[optB88-vdW] BiCl3, 2D sheet: CBM depth below vacuum = 4.68 eV
[DFT-PBE] InAlN2 in P3m1, +1% biaxial strain in the (11-20) plane: strain energy Es = 2.504 meV per atom, mean in-plane normal stress in the tension-positive convention = 2.978 GPa
[DFT-PBE] CoAl in No. 187: Drude plasma energy ħω_p along the c axis = 8.243 eV, direction-averaged ρλ = 7.916 10⁻¹⁶ Ω m², resistivity–mean free path product in the basal plane = 11.16 10⁻¹⁶ Ω m², c-axis resistivity scaling figure of merit (ρ0λ) = 5.007 10⁻¹⁶ Ω m²
[DFT-PBEsol] Pb2BiTaO6 in Amm2: calculated bandgap energy = 1.45 eV
[DFT-PBEsol] MgZnO2 in P3m1, at 2.5 GPa: lowest zone-centre optic mode frequency (negative when imaginary) = 130.3 cm^-1, average electronic part of the relative permittivity = 3.777, static refractive index n(0) averaged over directions = 1.944
[DFT-PBEsol] Na6CTe in P-6m2: volume = 25.0 Å^3/atom
[HSE06@PBE] 4H-SiC, started as P63mc: calculated smallest direct gap = 4.409 eV; vs observed: SiC (cubic, F-43m): smallest direct gap = 6.0 eV (300 K)
[DFT-r2SCAN] Ga3P2As in No. 44, +2.4% uniaxial strain along [001]: mh* (harmonic average over directions) = 0.186 m_0, strain energy Es = 3.760 meV per atom, uniaxial stress (tension positive) = 2.428 GPa
[GFN1-xTB (tight binding)] SnGe in No. 186, +0.8% uniaxial strain along [11-20]: volume = 28.4 Å^3/atom
[DFT-PBE] GaAs in No. 123 (remark: doubtful): density of states within about 0.2 eV of the Fermi energy = 0.509 states/eV per atom, Fermi velocity averaged over the Fermi surface = 9.101 10⁵ m/s
[GW (G0W0 from PBE)] NaLiSiH6 in F-43m, +1% uniaxial strain along [111]: calculated smallest direct gap = 4.211 eV
[DFT (LDA)] WMoO6 in No. 11, P21/m order with 33% unlike pairs (remark: doubtful: it includes the strain energy of another functional's geometry): total energy minus that of the P21/m configuration in which 0% of pairs are unlike = -0.369 meV per atom
[PW91] monoclinic K2SnBr6: calculated bandgap energy = 1.80 eV
[PBEsol+SOC] L21 Ni2CuSn, +2.4% uniaxial strain along [111]: density of states within about 0.2 eV of the Fermi energy = 0.581 states/eV per atom, Fermi velocity averaged over the Fermi surface = 5.850 10⁵ m/s
[PET-OMAD-S (machine-learned potential)] Li2VNbO6 in R-3: bulk elastic modulus = 144 GPa
[revPBE] Co3Cu4Pt in P3m1: net magnetization = 0.60 μB/atom